* monoclinic NaMgBO3 in C2/c: DFT (r2SCAN) volumetric mass density 2.97 g cm⁻³
* tetragonal La2MgPt3Zn4 in P-4m2: DFT (r2SCAN) (remark: metallic, and in good metals electrons carry most of the heat) B/G 3.60, longitudinal speed of sound 3.73 km/s, shear sound velocity 1.68 km/s, vm 1.89 km/s, Debye temperature TD 209 K, minimum lattice thermal conductivity κ_min 0.54 W/m·K
* SrPtAuGa2 in P4/nmm: DFT (r2SCAN) V/N 21 A^3/atom
* monoclinic AgGa4Bi in C2/m: DFT (r2SCAN) maximum ρλ over the transport axes 26.3 ×10⁻¹⁶ Ω m²
* monoclinic C4H2CdN2O2 in C2/c: r²SCAN+rVV10 shifted to the HSE06 gap direct absorption onset at α = 1 μm⁻¹ 3.20 eV, calculated optical absorption onset relative to Eg 0.09 eV, direct absorption onset at α = 10 μm⁻¹ 3.66 eV, 589 nm absorption coefficient due to k-conserving transitions 0.00 per μm, ideal solar cell efficiency for a 0.5 μm thick absorber with direct absorption only 2.7 %
* γ-copper monobromide: DFT (r2SCAN) CBM effective mass 0.21 mₑ [observed: electron mass = 0.25 m_e (cubic (Td), single crystal)]
* trigonal Cs3Ag2PbF9 in P-3m1: hybrid DFT (HSE06) calculated band-gap energy 0.0 eV
* orthorhombic Sr2Cu3Ge5 in Ibam: DFT (r2SCAN) mean Bader effective charge QB of Sr 1.38 e, mean Bader effective charge QB of Cu -0.21 e, mean Bader effective charge QB of Ge -0.42 e
* tetragonal CaLa2SbN in P4/mmm: r²SCAN+rVV10 La 5d orbital occupancy per atom 2.1, centre of gravity of the occupied La 5d states with respect to the Fermi energy -2.50 eV, La 4f orbital occupancy per atom 0.2, centre of gravity of the occupied La 4f states with respect to the Fermi energy -2.31 eV, Sb 5s orbital occupancy per atom 1.5, centre of gravity of the occupied Sb 5s states with respect to the Fermi energy -9.88 eV
* KAu3Sn3 in Pmmn: DFT (r2SCAN) real part of the dielectric function at 633 nm -10, ε″(633 nm) 23
* tetragonal Sr2PdAlO6 in I4/m: DFT (r2SCAN) density of states at the Fermi level 0.48 per eV per atom
* tetragonal CuAuSb in P4/nmm: DFT (r2SCAN) mean Bader effective charge QB of Cu 0.23 e, mean Bader effective charge QB of Au -0.56 e, mean Bader effective charge QB of Sb 0.33 e
* monoclinic Ag2CrO2(PO4) in C2/m: r²SCAN+U hole effective mass along [010] 1.7 mₑ, hole effective mass at 9 degrees from the direction perpendicular to the bc plane 3.7 mₑ, effective mass of holes at 9° to the c-axis 5.1 mₑ
* monoclinic Cs2Cu3ZrF12 in P21/m: r²SCAN+U F 2p orbital occupancy per atom 5.7, band center ε_2p − E_VBM of occupied F states -2.91 eV
* monoclinic Mg2HgSe3 in Cc: r²SCAN+rVV10 first-order pressure coefficient of the electronic gap 63.5 meV/GPa, calculated volume deformation potential of the band gap aV -3.25 eV, calculated slope of the minimum direct gap vs. ln(V/V0) -3.25 eV, hydrostatic bulk modulus 51.2 GPa
* cubic Nb6WIn in Pm-3: DFT (r2SCAN) imaginary part of the interband dielectric function at 0.5 eV 131, imaginary part of the interband dielectric function at 0.75 eV 82, imaginary part of the interband dielectric function at 1 eV 78, imaginary part of the interband dielectric function at 1.25 eV 56, imaginary part of the interband dielectric function at 1.5 eV 42, imaginary part of the interband dielectric function at 2 eV 28
* tetragonal Sc3Pd4Sn in P4/mmm: DFT (r2SCAN) shear elastic modulus 32.4 GPa, elastic modulus (E) 89.5 GPa, Poisson coefficient 0.38, volumetric mass density 7.94 g cm⁻³, hydrostatic bulk modulus 125 GPa, universal anisotropy index A^U 1.5
* monoclinic Ag3CoPd3O8 in C2/m: r²SCAN+U mean Bader effective charge QB of Ag 0.70 e, mean Bader effective charge QB of Co 1.50 e, mean Bader effective charge QB of Pd 1.27 e, mean Bader effective charge QB of O -0.92 e
* cubic MnCoNiSi in F-43m: DFT (r2SCAN) Si 3p orbital occupancy per atom 3.4, centre of gravity of the occupied Si 3p states with respect to the Fermi energy -5.14 eV
* C17H13FO4S in P-1: r²SCAN+rVV10 CBM effective mass 7.90 mₑ
* monoclinic Cs3InSe3 in C2/m: r²SCAN+rVV10 V/N 41 A^3/atom
* tetragonal Sc2FeAl8 in P4/mmm: DFT (r2SCAN) plasma frequency 3.27 eV, root-mean-square Fermi velocity 4.73 ×10⁵ m/s, ρ0λ product 23.6 ×10⁻¹⁶ Ω m², lowest free-carrier plasma energy 3.19 eV, maximum plasma frequency 3.31 eV, ρλ along the most favorable axis 23.2 ×10⁻¹⁶ Ω m²
* PrAgAl2 in R-3m: DFT (r2SCAN) real part of the dielectric function at 633 nm 4.4, ε″(633 nm) 22
* rhombohedral Li4Tb3TmSe8 in R-3m: hybrid DFT (HSE06) (remark: 4f levels left out) calculated band-gap energy 2.3 eV